Calculated properties

- calcium aluminum selenide (Ca₂Al₂Se₅) (space group P-3m1, No. 164): HSE06 theoretical E_gap 1.69 eV
- beta-tellurium(VI) oxide: r2SCAN with independent particles and HSE06's gap variation of the optical absorption onset with polarisation 0.07 eV, ion-clamped dielectric constant within the independent-particle approximation (IPA) 4.66, maximum theoretical power conversion efficiency (PCE) of a solar absorber layer 500 nm thick 5.8 %, α(589 nm) 0.00 per μm
- NaBaTeF (space group P4/nmm), wavelength: 230, thickness: 2000, diameter: 50, bias: 3, gap: HSE06, bands: semilocal: AMSET (on r2SCAN's bands) electron drift mobility in the photodiode 6.3 cm²/(V s), mobility μp of holes in the photodiode material 5.3 cm²/(V s)
- K2Cu3US5 (space group Cmcm): r2SCAN+rVV10 (remark: the magnetic order is undecided) max. atomic moment 1.51 μ_B, net magnetization 0.00 T, magnitude of the spin polarization at the Fermi level 0.00 %, ferromagnetic stabilization energy relative to the lowest competing magnetic order -3 meV per magnetic atom
- silver beryllium tin telluride (Ag₂BeSnTe₄) (space group I-42m, No. 121): r2SCAN mean free path above which phonons carry half of the heat at room temperature (Boltzmann transport, r²SCAN) 58.2 nm, four-phonon scattering fraction for heat-carrying modes at room temperature from the Boltzmann transport equation with r2SCAN 23.6 %
- In8Se (space group I4/mmm), (110) surface: r2SCAN+rVV10 work function Φ 3.83 eV
- Sc4S3 (space group Pm-3m): r2SCAN heat of formation -1.75 eV/atom
- Sc2SiO5 (space group P21/c): HSE06 theoretical minimum vertical gap between the valence and conduction bands 6.22 eV